1. gas-phase dissociative ionization e⁻ + SnH3(NHtBu) → SnH2(NHtBu)⁺ + H + 2 e⁻: CCSD(T)//ωB97X-D3(BJ) (remark: not checked against measurements) minimum energy thermochemically required for the reaction at 0 K 9.59 eV
2. α-cristobalite SiO2(101) with 4.9 single silanols per nm², band of the O-H stretch of hydrogen-bonded OH bonded to Hf and Si (one mode per cell) at the reacting site after the step Ge-O-H* + HfCl4 → Ge-O-HfCl3* + HCl (earlier: GeCl4 binds at O-H and loses Cl as HCl, then H2O replaces the grafted group's Cl with OH, releasing HCl (three times)), 1.6 nm² cell: PBEsol (remark: such values missed their lab check in r2SCAN+rVV10; the product may have lower forms) harmonic frequency ω 3016 1/cm
3. SiHI2 adsorbed on the Si-terminated TaSi2(10-12) surface precovered with 11.8 Si atoms/nm², 1.53 nm² cell: rev-vdW-DF2 net charge of the adsorbed species by Bader analysis -0.12 e, change in work function due to adsorption -0.12 eV, highest harmonic vibrational frequency of the adsorbate 2144 1/cm
4. clean TiN(100), surface Ti atom (bonded to 5 N, and to Cl of the adsorbate; 0.1 Å below the adsorbate-free surface's top heavy atom; one of 2 alike) beside the adsorbed product of the step BCl3 → BCl2* + Cl*, coverage 0.86 per nm²: PBEsol ΔSCF on r2SCAN+rVV10 geometries (remark: its lab check passed, but had no case like this; its calibration, in a metal, may not carry over; the product may have lower forms) Ti 2p3/2 BE (vs. EF, one-point calibration to experiment) 454.80 eV